Computed values

[r2SCAN on a learned potential's paths] vanadium carbide V2C (No. 164), vacancy-mediated vanadium self-diffusion, path: the easiest that leads in all three directions: Em (3D) = 4.18 eV
[r2SCAN on a learned potential's paths] HfGa2-type TiAl2, vacancy-mediated Al self-diffusion, path: the easiest that leads in all three directions: Em (3D) = 1.65 eV
[r2SCAN+rVV10 on a learned potential's paths] intermetallic Ba12RhPd5 (No. 12), interstitial Ba diffusion, path: the easiest that leads in all three directions: Em (3D) = 0.84 eV
[r2SCAN+rVV10 on a learned potential's paths] francium potassium iodide Fr2KI3 (No. 164), interstitial K diffusion, ion charge: 1, path: the easiest that leads in all three directions: Em (3D) = 0.70 eV
[r2SCAN+rVV10 on a learned potential's paths] alpha-SnSe (No. 62), interstitial Se diffusion, path: the easiest that leads in all three directions: Em (3D) = 0.45 eV
[r2SCAN on a learned potential's paths] strontium bismuth oxide SrBi2O6 (No. 162), interstitial Sr diffusion, ion charge: 2, path: the easiest that leads in all three directions: Em (3D) = 2.67 eV
[r2SCAN on a learned potential's paths] Eu2SiS4 (No. 11), vacancy-mediated Eu self-diffusion, ion charge: 2, path: the easiest that leads in all three directions: Em (3D) = 1.69 eV
[r2SCAN on a learned potential's paths] calcium tin germanide Ca2SnGe2 (No. 127), vacancy-mediated Ca self-diffusion, path: the easiest that leads in all three directions: Em (3D) = 2.30 eV